Computed values

We ran ωB97M-V//r²SCAN+rVV10 on the reaction Hf* + 4 F* + 3 CH4(g) → Hf vacancy + HfF(CH3)3(g) + 3 HF(g) at a top Hf atom (originally bonded to 6 F) on HfF4 surface with (-111) orientation (1.78 nm² surface cell) (remark: r2SCAN+rVV10 missed its lab check on which materials etch) and found that its overall reaction energy, normalised to the number of atoms removed is 9.97 eV.
When the etch reaction MnCl2(s) + 2 H(Me2amd)(g) → Mn(Me2amd)2(g) + 2 HCl(g) (Me2amd = N,N'-dimethylacetamidinate) of MnCl2 (bulk) in R-3m is calculated with HSE06-D3(BJ)//r²SCAN+rVV10 (remark: only r2SCAN+rVV10 has a lab check's verdict), the overall reaction energy, normalised to the number of atoms removed is 3.49 eV.
When the reaction Al* + 3 F* + 3 H(Me2amd)(g) → Al vacancy + Al(Me2amd)3(g) + 3 HF(g) (Me2amd = N,N'-dimethylacetamidinate) at a top Al atom (originally bonded to 6 F) on 6-fold site of α-AlF3(01-12) (1.92 nm² surface cell) is calculated with rev-vdW-DF2//r²SCAN+rVV10 (remark: r2SCAN+rVV10 missed its lab check on which materials etch), the overall reaction energy, normalised to the number of atoms removed is 5.74 eV.
We ran HSE06-D3(BJ)//r²SCAN+rVV10 on the etch reaction SnF4(s) + en(g) → SnF4(en)(g) (en = ethylenediamine) of SnF4 (bulk) in I4/mmm (remark: only r2SCAN+rVV10 has a lab check's verdict) and found that its overall reaction energy, normalised to the number of atoms removed is -0.52 eV.